DFT results

| Compound | System | Functional | ΔS‡(298 K, 1 bar) relative to separated reactants on the singlet surface [J/(mol K)] | Zero-point energy correction to the activation enthalpy from separated reactants (singlet pathway) [kJ/mol] |
|---|---|---|---|---|
| gas-phase reaction Ru(dmbd)(CO)2 + C6H5OH → RuH(OC6H5)(dmbd)(CO)2 | second reactant: a molecular model of a phenolic hydroxyl; surface modeled: an oxidised carbon mask, or a resist; dmbd: 2,3-dimethylbutadiene | ωB97X-D3(BJ) | -192.6 | -9.0 |